Q: What does r²SCAN+rVV10 with HSE06 band edges give for orthorhombic Gd3GaO6 (110) covered by cubic Ni3Ge (100) (remark: this method failed a lab check: a barrier's change between two metals on one substrate; 4f levels left out)?
A: The Schottky barrier height for electrons is 2.03 eV and the Schottky barrier height for holes is 3.29 eV.

Q: What does r²SCAN with HSE06 band edges give for Ru on InAlP2(110) (remark: this method failed a lab check: a barrier's change between two contacts on one III–V crystal; this method failed a lab check: a barrier's change between two nitrides or other such compounds on Si or Ge)?
A: The Schottky barrier height for electrons is 0.92 eV and the Schottky barrier height for holes is 1.31 eV.

Q: What does r²SCAN with hybrid band edges give for the amorphous AlO0.33N0.78/InGaP2 interface (remark: a learned potential made the glass; this method failed its lab check)?
A: The electron barrier height is 1.311 eV and the hole barrier height is 1.311 eV.

Q: What does r²SCAN+rVV10 with HSE06 band edges give for Sb(0001) on SiO2(110) (rutile structure)?
A: The Schottky barrier height for electrons is 3.00 eV.